Al on Zr's site next to C on O's site in monoclinic ZrO2 in P21/c (charge +2, spin 1/2, on the O site with 3 Zr at a mean 2.09 Å, about C1 symmetry, nucleus: Zr with 6 O at 2.02 to 2.29 Å and 1 C at 2.63 Å, 2.63 Å from the atom with the most spin) was studied in PBEsol on HSE06 geometries (remark: the isotropic part lacks core polarization), where its b(⁹¹Zr) (axial hf coupling, A∥ = a + 2b) equals -8.21 MHz.

A cobalt-on-hafnium substitution in ordered Hf0.5Zr0.5O2 in Pc (polar orthorhombic phase, Hf and Zr in alternate (001) planes, charge -2, spin 3/2, about C1 symmetry, nucleus: Zr with 7 O at 1.98 to 2.29 Å, 3.6 Å from the atom with the most spin) was studied in DD-PBE0 on HSE06 geometries (remark: hardly checked against measurements for such a metal; the isotropic part lacks core polarization), where its b(⁹¹Zr) (axial hf coupling, A∥ = a + 2b) equals 0.19 MHz.

A complex of a zirconium-on-hafnium substitution and a lutetium-on-hafnium substitution in monoclinic hafnium dioxide in P2_1/c (charge 0, spin 1/2, about C1 symmetry, nucleus: Zr with 7 O at 2.01 to 2.27 Å, part of the defect, 3.8 Å from the atom with the most spin) was studied in PBEsol on HSE06 geometries (remark: the isotropic part lacks core polarization), where its b(⁹¹Zr) (axial hf coupling, A∥ = a + 2b) equals -0.03 MHz.

Within DD-PBE0 on HSE06 geometries, Y on Al's site next to Zr on Al's site in wurtzite AlN in P63mc (charge 0, spin 1/2, about Cs symmetry, nucleus: Zr with 5 N at 2.05 to 2.72 Å, part of the defect and with the most spin) (remark: hardly checked against measurements for such a metal; the orbital term is left out, and may be large; the isotropic part lacks core polarization) is found to have a b(⁹¹Zr) (axial hf coupling, A∥ = a + 2b) of 15.5 MHz.

A complex of an aluminum-on-silicon substitution and an aluminum-on-silicon substitution in zircon (ZrSiO4) (charge -1, spin 1/2, about Cs symmetry, nucleus: Zr with 8 O at 2.08 to 2.32 Å, 2.22 Å from the atom with the most spin) was studied in r2SCAN on HSE06 geometries (remark: this charge is never the stable one; the isotropic part lacks core polarization; in a test radical the isotropic part was over 25% off the all-electron value), where its b(⁹¹Zr) (axial hf coupling, A∥ = a + 2b) equals 0.47 MHz.